Simulation summary

Task: estimate the SevenNet-0 (machine-learned potential) result for trigonal cadmium mercury zinc sulfide CdHgZnS3 (P3m1, no. 156) (-3.6% isotropic strain within the (0001) plane) (remark: without LO-TO splitting).
Answer: highest optical phonon frequency at Γ 311 cm-1